{"compound": "O-site vacancy in the amorphous phase of InGaZnO4", "system": "168-atom sample no. 2", "method": "DD-PBE0", "remark": "a learned potential made the glass; not checked against measurements", "percolation barrier for migration, referenced to the deepest site, charge +2 [eV]": 1.25}
{"compound": "H interstitial in amorphous Ga2O3", "system": "180-atom sample no. 3", "method": "DD-PBE0", "remark": "a learned potential made the glass; the activation energy is too high, to judge by measurements", "percolation barrier for migration, referenced to the deepest site, charge +1 [eV]": 1.39}
{"compound": "O vacancy in amorphous In–Zn–O with a cation ratio In:Zn of 1:3", "system": "153-atom sample no. 1", "method": "DD-PBE0", "remark": "a learned potential made the glass; not checked against measurements", "percolation barrier for migration, referenced to the deepest site, charge +2 [eV]": 1.00}
{"compound": "vacant O site in amorphous In–Ga–Zn oxide (In:Ga:Zn = 3:1:1)", "system": "mean over samples", "method": "DFT-HSE06", "remark": "a learned potential made the glass; not checked against measurements", "percolation barrier for migration, referenced to the deepest site, charge +2 [eV]": 1.38}
{"compound": "an O vacancy in amorphous In-Ga oxide (In:Ga = 1:1)", "system": "180-atom sample no. 7", "method": "DFT-r2SCAN", "remark": "a learned potential made the glass; not checked against measurements; corrected for the glass's own relaxation", "percolation barrier for migration, referenced to the deepest site, charge +2 [eV]": 1.33}
{"compound": "an O vacancy in amorphous In-Zn oxide (In:Zn = 2:1)", "system": "168-atom sample no. 3", "method": "HISS", "remark": "a learned potential made the glass; not checked against measurements; the highest saddle's energy is only estimated; corrected for the glass's own relaxation; a lower path may be missing", "percolation barrier for migration, referenced to the deepest site, charge +2 [eV]": 1.32}
{"compound": "a-In-Ga-Zn-O (In:Ga:Zn = 1:1:2) containing an H_i defect", "system": "162-atom sample no. 7", "method": "DD-PBE0", "remark": "a learned potential made the glass; the activation energy is too high, to judge by measurements; corrected for the glass's own relaxation", "percolation barrier for migration, referenced to the deepest site, charge +1 [eV]": 1.28}
{"compound": "a-In-Ga-Zn-O (In:Ga:Zn = 2:3:1) containing an H_i defect", "system": "174-atom sample no. 6", "method": "HISS", "remark": "a learned potential made the glass; the activation energy is too high, to judge by measurements", "percolation barrier for migration, referenced to the deepest site, charge +1 [eV]": 1.46}
{"compound": "amorphous indium zinc oxide (In:Zn = 1:2 in atomic ratio) with interstitial hydrogen", "system": "156-atom sample no. 5", "method": "HSE06 (relaxed in HSE06)", "remark": "a learned potential made the glass; the activation energy is too high, to judge by measurements", "percolation barrier for migration, referenced to the deepest site, charge +1 [eV]": 1.33}
{"compound": "an O vacancy in amorphous In-Ga-Zn oxide (In:Ga:Zn = 2:1:3)", "system": "162-atom sample no. 6", "method": "HISS", "remark": "a learned potential made the glass; not checked against measurements; the highest saddle's energy is only estimated", "percolation barrier for migration, referenced to the deepest site, charge +2 [eV]": 1.54}
{"compound": "a-In-Ga-Zn-O (In:Ga:Zn = 2:1:2) containing an H_i defect", "system": "161-atom sample no. 6", "method": "DFT-HSE06", "remark": "a learned potential made the glass; the activation energy is too high, to judge by measurements", "percolation barrier for migration, referenced to the deepest site, charge +1 [eV]": 1.44}
{"compound": "O vacancy in amorphous Ga–Zn–O with a cation ratio Ga:Zn of 1:1", "system": "162-atom sample no. 3", "method": "DFT-r2SCAN", "remark": "a learned potential made the glass; not checked against measurements", "percolation barrier for migration, referenced to the deepest site, charge +2 [eV]": 1.54}
{"compound": "interstitial H in amorphous In-Ga-Zn oxide (In:Ga:Zn = 1:3:2)", "system": "168-atom sample no. 8", "method": "HISS", "remark": "a learned potential made the glass; the activation energy is too high, to judge by measurements", "percolation barrier for migration, referenced to the deepest site, charge +1 [eV]": 1.45}
{"compound": "amorphous indium zinc oxide (In:Zn = 1:5 in atomic ratio) with interstitial hydrogen", "system": "150-atom sample no. 2", "method": "DD-PBE0", "remark": "a learned potential made the glass; the activation energy is too high, to judge by measurements", "percolation barrier for migration, referenced to the deepest site, charge +1 [eV]": 1.30}
{"compound": "a-In-Ga-Zn-O (In:Ga:Zn = 2:1:1) containing an H_i defect", "system": "171-atom sample no. 6", "method": "DD-PBE0", "remark": "a learned potential made the glass; the activation energy is too high, to judge by measurements", "percolation barrier for migration, referenced to the deepest site, charge +1 [eV]": 1.27}
{"compound": "O vacancy in amorphous In–Ga–O with a cation ratio In:Ga of 1:2", "system": "mean over samples", "method": "HISS", "remark": "a learned potential made the glass; not checked against measurements", "percolation barrier for migration, referenced to the deepest site, charge +2 [eV]": 1.78}
{"compound": "amorphous indium gallium oxide (In:Ga = 2:1 in atomic ratio) with interstitial hydrogen", "system": "180-atom sample no. 2", "method": "HISS", "remark": "a learned potential made the glass; the activation energy is too high, to judge by measurements", "percolation barrier for migration, referenced to the deepest site, charge +1 [eV]": 1.35}
{"compound": "vacant O site in amorphous In–Ga–Zn oxide (In:Ga:Zn = 3:2:1)", "system": "174-atom sample no. 2", "method": "HISS", "remark": "a learned potential made the glass; not checked against measurements; the highest saddle's energy is only estimated; corrected for the glass's own relaxation", "percolation barrier for migration, referenced to the deepest site, charge +2 [eV]": 1.71}
{"compound": "an O vacancy in amorphous Ga-Zn oxide (Ga:Zn = 5:1)", "system": "174-atom sample no. 8", "method": "HSE06 (relaxed in HSE06)", "remark": "a learned potential made the glass; not checked against measurements", "percolation barrier for migration, referenced to the deepest site, charge +2 [eV]": 1.82}
{"compound": "interstitial H in amorphous In-Zn oxide (In:Zn = 1:1)", "system": "162-atom sample no. 3", "method": "DFT-r2SCAN", "remark": "a learned potential made the glass; the activation energy is too high, to judge by measurements", "percolation barrier for migration, referenced to the deepest site, charge +1 [eV]": 1.14}
{"compound": "a-In-Sn-Zn-O (In:Sn:Zn = 3:1:2) containing an H_i defect", "system": "145-atom sample no. 1", "method": "DD-PBE0", "remark": "a learned potential made the glass; the activation energy is too high, to judge by measurements", "percolation barrier for migration, referenced to the deepest site, charge +1 [eV]": 1.26}
{"compound": "a-In-Ga-Zn-O (In:Ga:Zn = 4:1:1) containing an H_i defect", "system": "174-atom sample no. 3", "method": "DFT-HSE06", "remark": "a learned potential made the glass; the activation energy is too high, to judge by measurements", "percolation barrier for migration, referenced to the deepest site, charge +1 [eV]": 1.34}
{"compound": "interstitial H in amorphous In-Ga-Zn oxide (In:Ga:Zn = 1:3:6)", "system": "154-atom sample no. 2", "method": "DD-PBE0", "remark": "a learned potential made the glass; the activation energy is too high, to judge by measurements", "percolation barrier for migration, referenced to the deepest site, charge +1 [eV]": 1.30}
{"compound": "O vacancy in amorphous In–Zn–O with a cation ratio In:Zn of 5:1", "system": "174-atom sample no. 4", "method": "HSE06 (relaxed in HSE06)", "remark": "a learned potential made the glass; not checked against measurements; corrected for the glass's own relaxation", "percolation barrier for migration, referenced to the deepest site, charge +2 [eV]": 1.31}
{"compound": "interstitial H in amorphous In-Ga-Zn oxide (In:Ga:Zn = 1:4:1)", "system": "174-atom sample no. 5", "method": "HISS", "remark": "a learned potential made the glass; the activation energy is too high, to judge by measurements; the highest saddle's energy is only estimated", "percolation barrier for migration, referenced to the deepest site, charge +1 [eV]": 1.63}
{"compound": "amorphous indium gallium oxide (In:Ga = 3:1 in atomic ratio) with interstitial hydrogen", "system": "180-atom sample no. 1", "method": "DFT-HSE06", "remark": "a learned potential made the glass; the activation energy is too high, to judge by measurements", "percolation barrier for migration, referenced to the deepest site, charge +1 [eV]": 1.32}
{"compound": "O vacancy in amorphous Ga–Zn–O with a cation ratio Ga:Zn of 1:2", "system": "mean over samples", "method": "DFT-HSE06", "remark": "a learned potential made the glass; not checked against measurements", "percolation barrier for migration, referenced to the deepest site, charge +2 [eV]": 1.56}
{"compound": "an O vacancy in amorphous Ga-Zn oxide (Ga:Zn = 2:1)", "system": "168-atom sample no. 5", "method": "DFT-HSE06", "remark": "a learned potential made the glass; not checked against measurements; a lower path may be missing", "percolation barrier for migration, referenced to the deepest site, charge +2 [eV]": 1.43}
{"compound": "H interstitial in amorphous In2O3", "system": "180-atom sample no. 4", "method": "HISS", "remark": "a learned potential made the glass; the activation energy is too high, to judge by measurements", "percolation barrier for migration, referenced to the deepest site, charge +1 [eV]": 1.49}
{"compound": "a-In-Ga-Zn-O (In:Ga:Zn = 4:2:3) containing an H_i defect", "system": "168-atom sample no. 4", "method": "DFT-HSE06", "remark": "a learned potential made the glass; the activation energy is too high, to judge by measurements", "percolation barrier for migration, referenced to the deepest site, charge +1 [eV]": 1.74}
{"compound": "vacant O site in amorphous In–Ga–Zn oxide (In:Ga:Zn = 5:1:6)", "system": "mean over samples", "method": "HSE06 (relaxed in HSE06)", "remark": "a learned potential made the glass; not checked against measurements", "percolation barrier for migration, referenced to the deepest site, charge +2 [eV]": 1.28}